DFT results

Calculations on intermetallic MgLaCd in Cmcm with r²SCAN yield a formation energy per atom of -0.26 eV/atom. With HSE06, we obtain for a Pb dopant on a Si site (next to 4 Si and 4 Zr) in zirconium silicide ZrSi2 in C2/c (substitution level 1/20) an electronic DOS in a window of about ±0.4 eV centered on the Fermi energy of 0.229 states/eV per atom. Calculations on a neutral Mn vacancy defect (site 2 of 2) in C14 Mn2Nb (36-atom cell, Nb-rich growth conditions) with LDA (remark: doubtful: it includes the strain energy of another functional's geometry) yield an E_form of 2.50 eV. Calculations on a neutral Se vacancy defect (site 1 of 2) in chromium bismuth selenide Cr4BiSe8 in R-3m (26 atoms per supercell) with GGA-PBEsol yield an electronic DOS in a window of about ±0.4 eV centered on the Fermi energy of 0.417 states/eV per atom, a spin polarisation near the Fermi level of 77.17 %, a total spin magnetic moment of the cell of 24.06 μ_B and a largest local magnetic moment (spin contribution) of 3.086 μ_B.